Relaxed structures from a DFT study of interstitial H at the P core of the Lomer edge dislocation in GaP (F-43m)

They can include metastable forms and reference structures, such as a clean host or a free molecule. Learned potentials proposed many of the starting structures, and made any amorphous part.

The defect in the dipole's cell (Ga280HP280, charge +1), relaxed in r2SCAN:
561
Lattice="19.1433 -19.3605 -1.9294 19.1434 19.3605 1.9258 0 0 15.4207" pbc="T T T"
Ga 19.177 -17.3 0.001
P 17.371 -15.869 -0.001
P 21.189 -15.92 -0.001
Ga 19.653 -11.774 -0.002
Ga 23.489 -11.807 -0.002
Ga 15.906 -11.673 -0.002
Ga 12.146 -11.508 -0.001
P 25.491 -10.457 -0.001
P 21.59 -10.389 -0.002
P 10.209 -10.256 -0.001
P 14.077 -10.263 -0.002
P 17.817 -10.34 -0.002
Ga 8.299 -6.416 0
Ga 12.118 -6.415 -0.001
Ga 15.865 -6.313 -0.001
Ga 19.581 -6.226 0
Ga 23.434 -6.217 0.001
Ga 31.393 -6.183 0.021
Ga 27.365 -6.141 -0.023
P 10.208 -5.159 -0.001
P 6.465 -5.025 0
P 13.952 -5.025 -0.001
P 17.649 -4.841 -0.002
P 21.455 -4.827 -0.003
P 25.341 -4.768 -0.002
P 33.387 -4.783 0.002
P 29.407 -4.697 0.034
Ga 8.995 -1.19 0
Ga 11.414 -1.19 0
Ga 5.331 -0.791 0
Ga 15.075 -0.79 0
Ga 1.484 -0.715 0.002
Ga 18.917 -0.711 0.002
Ga 22.777 -0.66 0.012
Ga 35.897 -0.668 0.005
Ga 31.957 -0.563 0.036
Ga 26.649 -0.459 0.097
P 18.796 -18.648 1.926
Ga 21.398 -14.553 1.926
Ga 17.586 -14.507 1.927
P 23.407 -13.2 1.926
P 19.544 -13.14 1.926
P 15.835 -12.999 1.926
Ga 10.209 -8.965 1.927
Ga 14.066 -8.97 1.926
Ga 17.818 -9.001 1.927
Ga 21.59 -9.002 1.926
Ga 25.48 -9.023 1.923
P 8.276 -7.705 1.927
P 12.141 -7.705 1.927
P 15.944 -7.627 1.927
P 19.684 -7.593 1.927
P 23.524 -7.614 1.928
P 27.42 -7.553 1.922
Ga 10.207 -3.88 1.927
Ga 6.58 -3.717 1.927
Ga 13.833 -3.717 1.927
Ga 17.454 -3.485 1.926
Ga 21.268 -3.454 1.927
Ga 25.204 -3.365 1.927
Ga 33.51 -3.38 1.93
Ga 29.384 -3.19 1.931
P 8.451 -2.427 1.927
P 11.962 -2.427 1.927
P 4.923 -2.128 1.928
P 15.489 -2.127 1.926
P 19.272 -2.063 1.926
P 23.126 -2.029 1.927
P 35.575 -2.035 1.927
P 27.134 -1.916 1.917
P 31.577 -1.93 1.936
Ga 7.86 1.832 1.928
Ga 12.549 1.832 1.927
Ga 3.89 2.013 1.929
Ga 16.517 2.014 1.928
Ga 20.371 2.066 1.932
Ga 34.536 2.123 1.93
Ga 27.697 2.585 1.93
Ga 30.999 2.568 1.924
P 10.205 2.986 1.927
P 5.991 3.332 1.927
P 14.418 3.332 1.927
P 18.361 3.443 1.928
P 22.165 3.512 1.935
P 25.751 3.775 1.929
P 32.942 3.764 1.923
P 29.354 4.12 1.925
Ga 8.267 7.413 1.927
Ga 12.15 7.41 1.928
Ga 16.072 7.549 1.928
Ga 19.904 7.59 1.928
Ga 23.652 7.692 1.927
Ga 27.414 7.853 1.925
P 10.21 8.88 1.928
P 14.073 8.896 1.929
P 17.969 8.97 1.928
P 21.74 9.023 1.926
P 25.483 9.098 1.926
Ga 23.696 13.047 1.926
Ga 16.145 13.135 1.931
Ga 19.985 13.132 1.927
P 18.111 14.529 1.927
P 21.912 14.519 1.926
Ga 24.135 2.156 1.955
P 29.351 -4.645 3.846
Ga 19.176 -17.301 3.853
P 17.37 -15.869 3.853
P 21.188 -15.92 3.853
Ga 19.654 -11.773 3.854
Ga 23.492 -11.803 3.852
Ga 15.906 -11.674 3.854
Ga 12.148 -11.508 3.854
P 25.493 -10.451 3.853
P 21.591 -10.389 3.854
P 10.21 -10.256 3.855
P 14.078 -10.263 3.854
P 17.818 -10.34 3.854
Ga 8.298 -6.415 3.855
Ga 12.118 -6.415 3.854
Ga 15.867 -6.312 3.854
Ga 19.584 -6.224 3.854
Ga 23.44 -6.207 3.853
Ga 27.373 -6.116 3.851
Ga 31.332 -6.12 3.855
P 10.208 -5.16 3.854
P 6.463 -5.025 3.855
P 13.953 -5.025 3.854
P 17.652 -4.841 3.853
P 21.46 -4.827 3.854
P 25.347 -4.766 3.851
P 33.359 -4.774 3.855
Ga 8.997 -1.189 3.854
Ga 11.416 -1.19 3.855
Ga 5.329 -0.791 3.855
Ga 15.083 -0.791 3.854
Ga 1.478 -0.715 3.856
Ga 18.934 -0.713 3.854
Ga 22.817 -0.664 3.856
Ga 35.884 -0.669 3.855
Ga 26.771 -0.568 3.857
Ga 31.934 -0.566 3.863
P 7.427 0.516 3.855
P 12.985 0.516 3.854
P 3.524 0.666 3.856
P 16.887 0.667 3.853
P 20.759 0.715 3.854
P 24.643 0.791 3.854
P 34.055 0.784 3.854
P 28.227 1.294 3.851
P 30.469 1.29 3.853
Ga 10.205 4.45 3.855
Ga 6.151 4.714 3.855
Ga 14.261 4.713 3.855
Ga 18.158 4.808 3.856
Ga 21.964 4.866 3.862
Ga 25.659 5.098 3.856
Ga 33.042 5.089 3.851
Ga 29.353 5.367 3.854
P 8.247 5.972 3.856
P 12.165 5.97 3.856
P 16.15 6.157 3.856
P 20.007 6.226 3.857
P 23.72 6.367 3.855
P 27.42 6.571 3.853
P 31.286 6.57 3.852
Ga 10.208 10.323 3.853
Ga 14.095 10.318 3.861
Ga 17.973 10.356 3.856
Ga 21.742 10.362 3.854
Ga 25.495 10.392 3.853
P 16.041 11.74 3.858
P 23.616 11.734 3.853
P 12.16 11.775 3.875
P 19.877 11.767 3.855
Ga 18.291 15.904 3.855
Ga 22.103 15.875 3.854
P 20.284 17.295 3.854
P 18.796 -18.648 5.78
Ga 21.399 -14.552 5.78
Ga 17.586 -14.507 5.78
P 23.408 -13.199 5.78
P 19.544 -13.141 5.781
P 15.835 -12.999 5.782
Ga 10.209 -8.964 5.782
Ga 14.067 -8.969 5.782
Ga 17.819 -9 5.781
Ga 21.593 -8.998 5.78
Ga 25.481 -9.019 5.78
Ga 29.35 -9.028 5.78
P 8.275 -7.705 5.782
P 12.142 -7.705 5.782
P 15.945 -7.627 5.782
P 19.685 -7.592 5.781
P 23.526 -7.61 5.78
P 27.417 -7.553 5.78
Ga 10.207 -3.88 5.782
Ga 6.58 -3.717 5.782
Ga 13.835 -3.717 5.782
Ga 17.457 -3.484 5.781
Ga 21.275 -3.451 5.781
Ga 25.212 -3.367 5.779
Ga 33.493 -3.371 5.78
Ga 29.352 -3.212 5.779
P 8.452 -2.427 5.782
P 11.963 -2.428 5.782
P 4.922 -2.128 5.782
P 15.492 -2.128 5.781
P 19.277 -2.064 5.781
P 23.134 -2.03 5.781
P 35.568 -2.034 5.779
P 27.145 -1.925 5.78
P 31.558 -1.929 5.78
Ga 7.859 1.832 5.782
Ga 12.552 1.831 5.782
Ga 3.89 2.013 5.783
Ga 16.523 2.013 5.781
Ga 20.381 2.062 5.781
Ga 24.166 2.125 5.781
Ga 34.534 2.122 5.779
Ga 27.698 2.576 5.78
Ga 31.001 2.574 5.78
P 10.205 2.985 5.782
P 5.991 3.332 5.782
P 14.421 3.33 5.782
P 18.369 3.44 5.781
P 22.185 3.496 5.781
P 25.755 3.771 5.78
P 32.945 3.767 5.78
P 29.351 4.118 5.78
Ga 8.267 7.417 5.782
Ga 12.146 7.414 5.782
Ga 16.07 7.551 5.784
Ga 19.901 7.594 5.782
Ga 23.653 7.693 5.781
Ga 27.416 7.854 5.781
P 10.207 8.886 5.783
P 14.071 8.898 5.787
P 17.966 8.972 5.783
P 21.74 9.024 5.781
P 25.484 9.099 5.781
Ga 23.692 13.049 5.781
Ga 16.122 13.147 5.783
Ga 19.975 13.136 5.782
P 18.099 14.531 5.782
P 21.907 14.519 5.781
Ga 19.177 -17.3 7.706
P 17.371 -15.869 7.707
P 21.189 -15.919 7.707
Ga 19.654 -11.773 7.708
Ga 23.491 -11.803 7.708
Ga 15.906 -11.674 7.709
Ga 12.146 -11.508 7.709
P 25.492 -10.451 7.707
P 21.59 -10.389 7.707
P 10.209 -10.256 7.709
P 14.077 -10.263 7.709
P 17.818 -10.34 7.709
Ga 8.298 -6.415 7.71
Ga 12.118 -6.415 7.709
Ga 15.867 -6.312 7.709
Ga 19.584 -6.223 7.708
Ga 23.44 -6.207 7.707
Ga 27.374 -6.116 7.709
Ga 31.332 -6.12 7.704
P 10.208 -5.159 7.709
P 6.462 -5.024 7.709
P 13.953 -5.025 7.709
P 17.652 -4.841 7.708
P 21.46 -4.827 7.708
P 25.347 -4.766 7.708
P 33.359 -4.774 7.705
P 29.351 -4.645 7.713
Ga 8.997 -1.189 7.709
Ga 11.417 -1.19 7.709
Ga 5.329 -0.791 7.71
Ga 15.083 -0.791 7.708
Ga 1.478 -0.715 7.709
Ga 18.935 -0.714 7.708
Ga 22.817 -0.664 7.706
Ga 35.884 -0.669 7.704
Ga 26.772 -0.568 7.703
Ga 31.934 -0.566 7.696
P 7.427 0.516 7.71
P 12.985 0.516 7.709
P 3.524 0.666 7.71
P 16.887 0.667 7.708
P 20.76 0.715 7.708
P 24.643 0.791 7.707
P 34.055 0.784 7.705
P 28.228 1.293 7.708
P 30.47 1.29 7.708
Ga 10.205 4.451 7.709
Ga 6.151 4.715 7.709
Ga 14.26 4.713 7.708
Ga 18.158 4.807 7.707
Ga 21.965 4.865 7.7
Ga 25.659 5.098 7.705
Ga 33.042 5.089 7.708
Ga 29.353 5.367 7.707
P 8.246 5.973 7.709
P 12.164 5.971 7.709
P 16.151 6.155 7.708
P 20.008 6.225 7.706
P 23.721 6.367 7.707
P 27.42 6.571 7.708
P 31.286 6.569 7.707
Ga 14.08 10.335 7.709
Ga 17.966 10.36 7.709
Ga 21.74 10.363 7.708
Ga 25.494 10.392 7.708
P 16.034 11.745 7.709
P 23.615 11.734 7.708
P 12.142 11.802 7.709
P 19.873 11.768 7.709
Ga 18.285 15.906 7.709
Ga 22.1 15.876 7.709
P 20.281 17.295 7.709
P 18.802 -18.647 9.634
Ga 21.397 -14.553 9.635
Ga 17.584 -14.508 9.635
P 23.406 -13.201 9.634
P 19.543 -13.141 9.636
P 15.834 -13 9.637
Ga 10.208 -8.965 9.637
Ga 14.066 -8.969 9.636
Ga 17.818 -9 9.636
Ga 21.59 -9.002 9.634
Ga 25.48 -9.023 9.637
P 8.275 -7.705 9.637
P 12.141 -7.705 9.636
P 15.944 -7.627 9.636
P 19.684 -7.593 9.635
P 23.524 -7.614 9.632
P 27.42 -7.553 9.638
Ga 10.207 -3.88 9.637
Ga 6.58 -3.717 9.637
Ga 13.833 -3.717 9.637
Ga 17.454 -3.485 9.636
Ga 21.268 -3.454 9.635
Ga 25.203 -3.366 9.632
Ga 33.51 -3.38 9.629
Ga 29.385 -3.192 9.629
P 8.451 -2.427 9.636
P 11.962 -2.427 9.637
P 4.923 -2.128 9.637
P 15.489 -2.127 9.636
P 19.272 -2.063 9.636
P 23.126 -2.029 9.635
P 35.575 -2.035 9.632
P 27.134 -1.917 9.643
P 31.577 -1.93 9.624
Ga 7.86 1.832 9.636
Ga 12.549 1.832 9.636
Ga 3.891 2.013 9.637
Ga 16.517 2.014 9.634
Ga 20.371 2.065 9.63
Ga 34.536 2.123 9.628
Ga 24.136 2.156 9.606
Ga 27.698 2.584 9.629
Ga 30.999 2.567 9.637
P 10.204 2.986 9.636
P 5.991 3.332 9.636
P 14.417 3.331 9.636
P 18.362 3.442 9.635
P 22.166 3.511 9.627
P 25.752 3.775 9.632
P 32.942 3.763 9.637
P 29.354 4.119 9.636
Ga 8.267 7.417 9.636
Ga 12.146 7.414 9.636
Ga 16.07 7.55 9.633
Ga 19.903 7.59 9.634
Ga 23.651 7.692 9.634
Ga 27.414 7.854 9.635
P 10.206 8.886 9.635
P 14.071 8.897 9.63
P 17.967 8.969 9.634
P 21.74 9.023 9.635
P 25.483 9.098 9.635
Ga 23.692 13.049 9.635
Ga 16.122 13.147 9.635
Ga 19.975 13.136 9.636
P 18.098 14.531 9.636
P 21.906 14.519 9.636
Ga 31.391 -6.183 11.538
P 29.407 -4.697 11.526
Ga 31.958 -0.563 11.524
Ga 26.648 -0.458 11.462
P 24.569 0.838 11.536
P 12.159 11.776 11.543
Ga 19.176 -17.301 11.564
P 17.369 -15.87 11.563
P 21.188 -15.92 11.563
Ga 19.653 -11.774 11.563
Ga 23.489 -11.807 11.562
Ga 15.906 -11.673 11.564
Ga 12.146 -11.507 11.564
P 25.49 -10.457 11.561
P 21.59 -10.39 11.563
P 10.208 -10.257 11.564
P 14.077 -10.263 11.564
P 17.818 -10.34 11.564
Ga 8.299 -6.416 11.564
Ga 12.117 -6.415 11.564
Ga 15.865 -6.313 11.563
Ga 19.58 -6.226 11.562
Ga 23.434 -6.217 11.559
Ga 27.365 -6.141 11.583
P 10.207 -5.16 11.564
P 6.464 -5.025 11.564
P 13.952 -5.025 11.564
P 17.649 -4.841 11.564
P 21.455 -4.827 11.564
P 25.341 -4.768 11.561
P 33.388 -4.784 11.557
Ga 8.995 -1.19 11.564
Ga 11.414 -1.19 11.564
Ga 5.331 -0.791 11.564
Ga 15.075 -0.79 11.563
Ga 1.484 -0.714 11.563
Ga 18.917 -0.712 11.56
Ga 22.776 -0.661 11.55
Ga 35.897 -0.668 11.553
P 7.428 0.517 11.564
P 12.98 0.518 11.564
P 3.527 0.667 11.565
P 16.877 0.669 11.563
P 20.737 0.721 11.561
P 34.065 0.785 11.559
P 28.217 1.303 11.564
P 30.463 1.274 11.565
Ga 10.205 4.45 11.564
Ga 6.151 4.714 11.564
Ga 14.26 4.713 11.563
Ga 18.156 4.808 11.562
Ga 21.964 4.865 11.56
Ga 25.655 5.098 11.559
Ga 33.041 5.088 11.563
Ga 29.351 5.368 11.563
P 8.246 5.972 11.563
P 12.165 5.97 11.563
P 16.149 6.157 11.562
P 20.007 6.225 11.562
P 23.718 6.367 11.562
P 27.418 6.57 11.563
P 31.284 6.569 11.563
Ga 10.208 10.323 11.565
Ga 14.095 10.318 11.557
Ga 17.973 10.355 11.562
Ga 21.742 10.361 11.562
Ga 25.494 10.391 11.563
P 16.041 11.739 11.559
P 23.616 11.733 11.562
P 19.876 11.766 11.562
Ga 18.291 15.904 11.562
Ga 22.103 15.875 11.563
P 20.284 17.295 11.563
P 18.801 -18.647 13.493
Ga 21.397 -14.553 13.491
Ga 17.584 -14.508 13.492
P 23.406 -13.201 13.491
P 19.543 -13.141 13.491
P 15.834 -13 13.491
Ga 10.209 -8.965 13.492
Ga 14.066 -8.969 13.492
Ga 17.818 -9 13.491
Ga 21.59 -9.002 13.491
Ga 25.472 -9.035 13.49
P 8.276 -7.705 13.492
P 12.141 -7.705 13.492
P 15.944 -7.627 13.492
P 19.684 -7.593 13.491
P 23.525 -7.614 13.49
P 27.42 -7.579 13.49
Ga 10.205 -3.881 13.492
Ga 6.583 -3.718 13.492
Ga 13.826 -3.719 13.492
Ga 29.983 -3.571 13.491
Ga 17.435 -3.486 13.491
Ga 21.215 -3.456 13.491
Ga 25.04 -3.409 13.49
Ga 33.616 -3.404 13.49
P 8.451 -2.426 13.492
P 11.957 -2.427 13.492
H 27.964 -2.305 13.489
P 4.929 -2.127 13.493
P 15.477 -2.126 13.492
P 19.241 -2.059 13.492
P 23.047 -2.017 13.492
P 35.623 -2.029 13.49
P 31.714 -1.921 13.49
P 26.675 -1.688 13.489
Ga 7.859 1.832 13.492
Ga 12.548 1.832 13.492
Ga 3.89 2.013 13.493
Ga 16.515 2.014 13.491
Ga 20.368 2.066 13.491
Ga 34.533 2.123 13.49
Ga 24.141 2.155 13.492
Ga 27.693 2.585 13.491
Ga 30.994 2.563 13.49
P 10.204 2.986 13.492
P 5.991 3.332 13.492
P 14.416 3.332 13.492
P 18.36 3.443 13.492
P 22.166 3.508 13.492
P 25.75 3.777 13.491
P 32.938 3.761 13.49
P 29.352 4.118 13.49
Ga 8.267 7.413 13.492
Ga 12.15 7.41 13.491
Ga 16.072 7.549 13.491
Ga 19.904 7.589 13.491
Ga 23.652 7.692 13.491
Ga 27.413 7.853 13.491
P 10.21 8.88 13.49
P 14.073 8.896 13.489
P 17.968 8.969 13.491
P 21.74 9.023 13.49
P 25.483 9.098 13.491
Ga 23.696 13.047 13.49
Ga 16.145 13.134 13.487
Ga 19.985 13.132 13.49
P 18.111 14.529 13.49
P 21.912 14.519 13.491
P 7.428 0.517 15.42
P 12.98 0.518 15.42
P 3.527 0.667 15.421
P 16.877 0.67 15.42
P 20.737 0.722 15.422
P 24.57 0.838 15.446
P 34.065 0.785 15.42
P 28.217 1.303 15.417
P 30.464 1.274 15.417
Ga 10.206 4.45 15.42
Ga 6.15 4.714 15.42
Ga 14.261 4.713 15.42
Ga 18.156 4.808 15.42
Ga 21.964 4.865 15.423
Ga 25.655 5.098 15.422
Ga 33.04 5.088 15.417
Ga 29.351 5.368 15.418
P 8.246 5.971 15.42
P 12.166 5.97 15.42
P 16.15 6.157 15.42
P 20.007 6.225 15.42
P 23.718 6.368 15.419
P 27.418 6.57 15.418
P 31.284 6.569 15.417
Ga 10.219 10.312 15.42
Ga 14.097 10.317 15.419
Ga 17.975 10.354 15.419
Ga 21.743 10.361 15.419
Ga 25.495 10.391 15.419
P 16.044 11.739 15.419
P 23.617 11.733 15.418
P 12.162 11.779 15.419
P 19.878 11.767 15.419
Ga 18.322 15.898 15.419
Ga 22.113 15.874 15.419
P 20.3 17.297 15.419
